Computed values

Compound; Space group; Case; Theory; Strain-induced change in total energy [meV/atom]; Average in-plane stress (tensile positive) [GPa]
bcc tungsten; -; (001) in-plane biaxial strain of +1%; GFN1-xTB (tight binding); 4.510; 3.908
Cs2Cd2Cl3Br3; P-6m2, no. 187; (10-10) in-plane biaxial strain of +1%; PET-OMAD-S (machine-learned potential); 0.602; 0.292